crystal & case & theory & remark & result \\
\hline
gas-phase reaction YCp2(NiPr2) → YCp2 + NiPr2 & - & ωB97M-V//PBE0-D3(BJ) & not checked against measurements & bond dissociation enthalpy (BDE) at 298 K 363.2 kJ/mol; reaction Gibbs energy, Δ$_r$G, at T = 298 K and p = 1 bar 301 kJ/mol; reaction Gibbs energy, Δ$_r$G, at T = 500 K and p = 1 bar 256 kJ/mol; reaction Gibbs energy, Δ$_r$G, at T = 700 K and p = 1 bar 212 kJ/mol \\
the gas-phase reaction Al(NMe2)(OH)2 → Al(NMe2)(OH) + OH & - & PBE0-D3(BJ) & not checked against measurements & bond dissociation enthalpy (BDE) at 298 K 512.0 kJ/mol; ΔS$_{rxn}$ at 298 K and 1 bar 156 J/(mol K) \\
gas-phase reaction Y(OH)3 → Y(OH)2 + OH & - & PBE0-D3(BJ) & not checked against measurements & bond dissociation enthalpy (BDE) at 298 K 496.7 kJ/mol; ΔS$_{rxn}$ at 298 K and 1 bar 148 J/(mol K) \\
gas-phase reaction SnMe2(NMe2)2 → SnMe(NMe2)2 + Me & - & PBE0-D3(BJ) & - & bond dissociation enthalpy (BDE) at 298 K 258.6 kJ/mol; ΔS$_{rxn}$ at 298 K and 1 bar 158 J/(mol K) \\
the gas-phase reaction WCl5(NEtMe) → WCl5 + NEtMe & - & r²SCAN-D4//PBE0-D3(BJ) & not checked against measurements; spin-orbit coupling is treated only roughly & bond dissociation enthalpy (BDE) at 298 K 210.5 kJ/mol \\
gas-phase reaction GaMe2F → GaMeF + Me & - & r²SCAN-D4//PBE0-D3(BJ) & not checked against measurements & bond dissociation enthalpy (BDE) at 298 K 289.9 kJ/mol \\
gas-phase reaction PCl2(hmds) → PCl2 + hmds & hmds: bis(trimethylsilyl)amido & CCSD(T)//PBE0-D3(BJ) & not checked against measurements & bond dissociation enthalpy (BDE) at 298 K 360.3 kJ/mol \\
gas-phase reaction ZnCl(iPr-amd) → ZnCl + iPr-amd & iPr-amd: N,N'-diisopropylacetamidinato & CCSD(T)//PBE0-D3(BJ) & not checked against measurements & bond dissociation enthalpy (BDE) at 298 K 397.8 kJ/mol \\
gas-phase reaction InCl2(OSiMe3) → InCl2 + OSiMe3 & - & ωB97M(2)//PBE0-D3(BJ) & not checked against measurements & bond dissociation enthalpy (BDE) at 298 K 369.1 kJ/mol \\
gas-phase reaction SnHCl3 → SnHCl2 + Cl & - & CCSD(T)//PBE0-D3(BJ) & - & bond dissociation enthalpy (BDE) at 298 K 363.0 kJ/mol \\
gas-phase reaction GaMe2(iBu) → GaMe2 + iBu & - & CCSD(T)//PBE0-D3(BJ) & not checked against measurements & bond dissociation enthalpy (BDE) at 298 K 308.5 kJ/mol \\
gas-phase reaction SnH3(NMe2) → SnH2(NMe2) + H & - & ωB97M-V//PBE0-D3(BJ) & - & bond dissociation enthalpy (BDE) at 298 K 297.3 kJ/mol; reaction Gibbs energy, Δ$_r$G, at T = 298 K and p = 1 bar 263 kJ/mol; reaction Gibbs energy, Δ$_r$G, at T = 500 K and p = 1 bar 238 kJ/mol; reaction Gibbs energy, Δ$_r$G, at T = 700 K and p = 1 bar 213 kJ/mol \\